Simulation summary

Calculations on NMe3 adsorbed on bare monoclinic ZrO2(-111) (coverage 0.75 per nm², intact) with rev-vdW-DF2//r2SCAN+rVV10 yield an adsorption energy (negative if bound) of -1.26 eV.